First-principles data

1. Pb4Sn2SeSTe4 (space group C2): PBE0 (remark: doubtful: the cell and its end members may not have kept one structure) energy of mixing from Pb2SnSeTe2 and Pb2SnSTe2 in the Imm2 structure -0.016 meV/atom